DFT results

SnNiPt₂ (P4/mmm, tetragonal) was studied in r²SCAN, where its spectral reflectance R(λ) at 450 nm equals 59 %, its spectral reflectance R(λ) at 550 nm equals 68 %, its spectral reflectance R(λ) at 633 nm equals 67 % and its spectral reflectance R(λ) at 650 nm equals 66 %.

Au₂Co₄Si₇ (C2/m, monoclinic) was studied in r²SCAN, where its Co 3d orbital occupancy per atom equals 8.1, its centre of gravity of the occupied Co 3d states with respect to the Fermi energy equals -2.26 eV, its Au 5d orbital occupancy per atom equals 9.6, its centre of gravity of the occupied Au 5d states with respect to the Fermi energy equals -5.18 eV, its Si 3p orbital occupancy per atom equals 2.8 and its centre of gravity of the occupied Si 3p states with respect to the Fermi energy equals -4.53 eV.

tetragonal tungsten monoboride was studied in r²SCAN, where its interband ε_2 averaged over 800–2500 nm equals 49.

Within r²SCAN, Sc4RhZn2In (R-3m) is found to have a Sc 3d orbital occupancy per atom of 2.0, a centre of gravity of the occupied Sc 3d states with respect to the Fermi energy of -1.84 eV, a Rh 4d orbital occupancy per atom of 8.4, a centre of gravity of the occupied Rh 4d states with respect to the Fermi energy of -2.78 eV, a Zn 3d orbital occupancy per atom of 9.9 and a centre of gravity of the occupied Zn 3d states with respect to the Fermi energy of -7.37 eV.

Rb₃HoB₂O₆ (P3̄m1, trigonal) was studied in r²SCAN, where its average volume per atom equals 15.9 Å³ per atom.

Within r²SCAN, CsCl-type burnt lime is found to have a computed electronic band gap of 3.28 eV. Experimentally, CaO (Fm-3m) has a band gap of 7.0 eV.

Within r²SCAN, GaZnRh₂Sr₂ (Ibam, orthorhombic) is found to have an E_form of -0.47 eV atom⁻¹.

CuCoS₂O₈ (P2₁/c, monoclinic) was studied in HSE06, where its computed min. direct gap equals 3.23 eV.